crystal; space group; theory; result
CaBa5; P-62m, No. 189; HSE06; density of states within about 0.2 eV of the Fermi level 1.162 states/eV per atom
TaZrHf2S8; P2/m, No. 10; HSE06+D3(BJ); density of states within about 0.4 eV of the Fermi level 0.206 states/eV per atom